DFT results

When the reaction Mo(CO)6 → Mo(CO)5* + CO on (101) face of α-cristobalite (SiO2) bearing 4.9 NH2 groups per square nanometer (surface cell area 1.63 nm²) is calculated with r2SCAN+rVV10 (remark: the slab has a lower form; the surface is metastable, as it has a lower form), the length of the new Mo-N bond in the product is 2.34 Å.